Computed values

Task: estimate the PBEsol result for v_V^0 in cubic UV2 in Fd-3m, cubic (supercell of 24 atoms) (remark: doubtful: the average over energy may be far from the value at the Fermi level itself, and can even change the other way).
Answer: density of states N(E) averaged over approximately EF ± 0.4 eV 1.825 states/eV per atom

Task: estimate the r2SCAN+rVV10 result for Mn substituting for Mo in TiNbMo in P3m1 (1 in 9).
Answer: density of states N(E) averaged over approximately EF ± 0.4 eV 1.046 states/eV per atom

Q: What does r2SCAN+D3(BJ)-ATM give for Hf_Nb^0 in orthorhombic HfNb2B4 in Immm, orthorhombic (supercell of 35 atoms)?
A: The density of states N(E) averaged over approximately EF ± 0.4 eV is 0.157 states/eV per atom.

Task: estimate the HSE06 result for monoclinic SrZn3 in C2/m, monoclinic.
Answer: density of states N(E) averaged over approximately EF ± 0.4 eV 0.406 states/eV per atom

Q: What does N12 give for orthorhombic Ir2Si in Pnma, orthorhombic?
A: The density of states N(E) averaged over approximately EF ± 0.4 eV is 0.519 states/eV per atom.

Task: estimate the PBEsol result for tetragonal Ca2Zn3Ga4Al in P-4m2, tetragonal (remark: doubtful).
Answer: density of states N(E) averaged over approximately EF ± 0.4 eV 0.286 states/eV per atom

Q: What does MS-PBEl give for In_Au in A15 V3Au in Pm-3n, cubic (1 out of 8)?
A: The density of states N(E) averaged over approximately EF ± 0.4 eV is 1.284 states/eV per atom.

Q: What does optB86b-vdW give for Ag_Ni (site 1 of 4) in tetragonal Fe6PtPdNi4 in P4mm, tetragonal (12.5% Ag-doped)?
A: The density of states N(E) averaged over approximately EF ± 0.4 eV is 0.828 states/eV per atom, the spin polarization around the Fermi energy is -47.56 %, the total magnetization of the cell is 37.96 Bohr magnetons and the largest atomic spin magnetic moment is 2.718 Bohr magnetons.

Task: estimate the rVV10 result for Se substituting for Te (site 2 of 2) in mitrofanovite Pt3Te4 in R-3m (1 in 16).
Answer: density of states N(E) averaged over approximately EF ± 0.4 eV 0.373 states/eV per atom

Task: estimate the PBEsol result for Pb_Cu in cubic Cu3AsS4 in P-43m, cubic (1 out of 12).
Answer: density of states N(E) averaged over approximately EF ± 0.4 eV 0.432 states/eV per atom

Q: What does HSE06 give for Sn substituting for V (12-fold site) in LaVOSe2 in C2/m (1 in 6)?
A: The density of states N(E) averaged over approximately EF ± 0.4 eV is 0.022 states/eV per atom, the spin polarization around the Fermi energy is 38.80 %, the total magnetization of the cell is 11 Bohr magnetons and the largest atomic spin magnetic moment is 2.267 Bohr magnetons.

Task: estimate the MN12-L result for 1T-SiTe2.
Answer: density of states N(E) averaged over approximately EF ± 0.4 eV 0.330 states/eV per atom

Task: estimate the rev-vdW-DF2 result for Te_S in tetragonal Pt2AgS4 in I41/amd, tetragonal (1 out of 16).
Answer: density of states N(E) averaged over approximately EF ± 0.4 eV 0.496 states/eV per atom

Q: What does r2SCAN-L give for Sb_Ir^0 in tetragonal LaIrSbO in P4/nmm, tetragonal (supercell of 32 atoms)?
A: The density of states N(E) averaged over approximately EF ± 0.4 eV is 0.300 states/eV per atom.

Q: What does HISS give for monoclinic Mo7Ag in C2/m, monoclinic?
A: The density of states N(E) averaged over approximately EF ± 0.4 eV is 0.442 states/eV per atom.

Task: estimate the LDA result for Sc_Ti in orthorhombic TiTaAl4 in Cmcm, orthorhombic (1 out of 6).
Answer: density of states N(E) averaged over approximately EF ± 0.4 eV 0.431 states/eV per atom

Task: estimate the r2SCAN result for orthorhombic Co3Ni5 in Cmmm, orthorhombic.
Answer: density of states N(E) averaged over approximately EF ± 0.4 eV 0.908 states/eV per atom, spin polarization around the Fermi energy -70.14 % and largest atomic spin magnetic moment 2.013 Bohr magnetons

Task: estimate the r2SCAN result for Se_i^0 in trigonal TaW3Se5Te3 in P3m1, trigonal (supercell of 48 atoms) (remark: doubtful: the cells may differ in a second way, such as a distortion that only some of them made, so their differences needn't come from the stated change).
Answer: density of states N(E) averaged over approximately EF ± 0.4 eV 0.348 states/eV per atom

Task: estimate the HSE06 result for monoclinic RuAgO4 in C2/c, monoclinic.
Answer: density of states N(E) averaged over approximately EF ± 0.4 eV 0.260 states/eV per atom

Task: estimate the vdW-DF3-opt1 result for Hf substituting for V (site 1 of 2) in VTaNbC3 in P3m1 (25% Hf).
Answer: density of states N(E) averaged over approximately EF ± 0.4 eV 0.391 states/eV per atom

Task: estimate the HISS result for alpha-VIr in Cmmm, orthorhombic.
Answer: density of states N(E) averaged over approximately EF ± 0.4 eV 0.127 states/eV per atom

Q: What does TM give for La2PTe in R3m?
A: The density of states N(E) averaged over approximately EF ± 0.4 eV is 0.505 states/eV per atom.

Q: What does HSE06 give for Zr_Sr in tetragonal SrPdAgSi2 in I-4m2, tetragonal (1 out of 5)?
A: The density of states N(E) averaged over approximately EF ± 0.4 eV is 0.305 states/eV per atom.

Q: What does r2SCAN+SOC give for Ge_Pd^0 (site 2 of 4) in tetragonal Zr2Pd9Ge in P4/mmm, tetragonal (supercell of 24 atoms)?
A: The density of states N(E) averaged over approximately EF ± 0.4 eV is 0.486 states/eV per atom.